DFT results

Task: estimate the DFT (r2SCAN) result for InAl3As4 (Cc).
Answer: hole effective mass (harmonic mean over directions) 0.258 m_0

Q: What does PBE+D3(BJ) give for a sheet of CuTe2Cl (P2_1/c) (2 layers)?
A: The hole effective mass (harmonic mean over directions) is 1.432 m_0.

Task: estimate the DFT (r2SCAN) result for Hf2PbBaO6 (P4/mmm) (remark: doubtful).
Answer: hole effective mass (harmonic mean over directions) 0.595 m_0

Q: What does r2SCAN+D3(BJ) give for a sheet of MoSSe (Cm) (2 layers)?
A: The hole effective mass (harmonic mean over directions) is 1.202 m_0.

Task: estimate the TPSS result for Pb3S2Se (P-3m1) (remark: doubtful: the gap is so narrow that the bands may be inverted).
Answer: hole effective mass (harmonic mean over directions) 0.109 m_0

Q: What does DFT-PBE give for a sheet of ordered In0.5Al0.5Se?
A: The hole effective mass (harmonic mean over directions) is 2.867 m_0.

Task: estimate the DFT-PBEsol result for ordered Mg0.5Zn0.5F2 (P-42_1m) (remark: doubtful).
Answer: hole effective mass (harmonic mean over directions) 4.787 m_0

Q: What does DFT-PBE give for Ba2OI2 (Ibam) (remark: doubtful)?
A: The hole effective mass (harmonic mean over directions) is 1.814 m_0.

Task: estimate the r2SCAN+D3(BJ)-ATM result for Sc3In5BAl3N12 (P31m).
Answer: hole effective mass (harmonic mean over directions) 0.856 m_0

Task: estimate the DFT-PBEsol result for In2Al2As3Sb (Amm2) (remark: doubtful: the gap is so narrow that the bands may be inverted).
Answer: hole effective mass (harmonic mean over directions) 0.071 m_0

Task: estimate the DFT-PBEsol result for VTaP2O10 (Cm) (remark: doubtful).
Answer: hole effective mass (harmonic mean over directions) 2.166 m_0

Q: What does DFT-PBE give for ordered Ga0.6Al0.4P0.8As0.2 (R3m)?
A: The hole effective mass (harmonic mean over directions) is 0.227 m_0, the VRH shear modulus G is 47.43 GPa, the VRH-averaged elastic modulus E is 117.8 GPa, the elastic stiffness coefficient c11 is 147.8 GPa and the elastic stiffness coefficient c12 is 44.80 GPa.